1. PrAlO3(11-20)/CuGaS2(110) heterojunction: r2SCAN+rVV10 with HSE06 band edges (remark: 4f levels left out) ΔEv (PrAlO3 relative to CuGaS2) -2.78 eV, ΔEc (PrAlO3 relative to CuGaS2) 0.476 eV
2. MoP2(010) on top of ScTaO4(010): r2SCAN+rVV10 (remark: this method failed a lab check: work of separation) work of separation (WoS) 0.503 J/m²
3. In0.25Ga0.75As0.25Sb0.75–Al0.5In0.5As heterointerface, (001) orientation, at the in-plane lattice constant of InP: HSE06 + SOC ΔEc (Al0.5In0.5As relative to In0.25Ga0.75As0.25Sb0.75) 0.0105 eV, ΔEv (In0.25Ga0.75As0.25Sb0.75 relative to Al0.5In0.5As) 1.02 eV, calculated band gap of In0.25Ga0.75As0.25Sb0.75 0.403 eV, calculated band gap of Al0.5In0.5As 1.43 eV
4. SrSn2As2(0001) on top of Cu(100), fit 2: r2SCAN+rVV10 work of separation (WoS) 1.32 J/m², minimum interfacial distance 2.51 Å, contact potential difference Φ(SrSn2As2) − Φ(Cu) -0.819 eV
5. Hf2N2S(0001) on top of NaInSe2(01-12): r2SCAN+rVV10 work of separation (WoS) 0.314 J/m², minimum interfacial distance 2.54 Å, interfacial dipole shift 0.343 eV
6. Fm-3m HfO2(111) on P63mc CdBr2(0001) [4H polytype]: r2SCAN+rVV10 with HSE06 band edges ΔEv (HfO2 relative to CdBr2) -0.0833 eV, ΔEc (HfO2 relative to CdBr2) 1.46 eV
7. P42/nmc ZrO2(100) on I-4 Cu2ZnSnS4(100): r2SCAN+rVV10 with HSE06 band edges ΔEv (ZrO2 relative to Cu2ZnSnS4) -3.00 eV, ΔEc (ZrO2 relative to Cu2ZnSnS4) 1.36 eV
8. hexagonal CdS(10-10) on top of Ba2HfS4(001), fit 2: r2SCAN+rVV10 work of separation (WoS) 0.533 J/m², minimum interfacial distance 2.53 Å, interfacial dipole shift 1.21 eV